DFT results

crystal & space group & theory & result \\
\hline
Zr2VSi2 & P4/mbm & PET-OMat-S (machine-learned potential) & heat of formation -0.76 eV/atom \\
SrCrF6 & Fm-3m & HSE12s & largest local spin magnetic moment μ_spin 2.079 μ_B \\